A surface Ti atom (bonded to 2 F and 4 O, and to O of the adsorbate; 1.4 Å below the adsorbate-free surface's top heavy atom) beside intact adsorbed iPrOH on fluorinated anatase TiO2(101), with 5.2 terminal F and 5.2 bridging F per nm² (adsorbate coverage of 0.86 per nm²) was studied in r²SCAN ΔSCF on r²SCAN+rVV10 geometries (remark: its lab check passed, but had no case like this; less sure for a transition metal in a compound), where its initial-state part of the Ti 2p3/2 shift (relative to the substrate's own line) equals 0.43 eV.